Computed values

Q: What does hybrid DFT (HSE06) give for a Zn_Sn center in cassiterite (O2Sn) (charge 0, spin 1, about C2v symmetry, nucleus: Sn with 6 O at 2.01 to 2.14 Å, 2.14 Å from the atom with the most spin, mean of 2 alike) (remark: a lower, rearranged state exists; the isotropic part lacks core polarization)?
A: The a_iso(¹¹⁹Sn) is 76.2 MHz and the anisotropic ¹¹⁹Sn hyperfine coupling constant b (A∥ = a + 2b) is 2.85 MHz.